DFT results

Formula & Case & Theory & Remark & Fundamental frequency in the Morse oscillator model [cm^-1] \\
\hline
α-cristobalite SiO2(101) with 4.9 single silanols per nm² & band of the O-H stretch of hydrogen-bonded OH bonded to Si (the lower in wavenumber of 2 such; one mode per cell) at the reacting site after the step O-H* + Mo(NtBu)2(NMe2)2 → O-Mo(NtBu)2(NMe2)* + HNMe2, 1.6 nm² cell & r2SCAN+rVV10 & such values missed their lab check in r2SCAN+rVV10; the product may have lower forms; rough for a hydrogen-bonded group & 2725 \\